Computed values

- A15 AlMo₃ [No. 223]: HSEsol lattice constant a 4.890 Å [observed: a = 4.95 Å (A15)]
- ZnCs₂Ge₃Se₈ [No. 19]: r²SCANh formation energy -0.80 eV/atom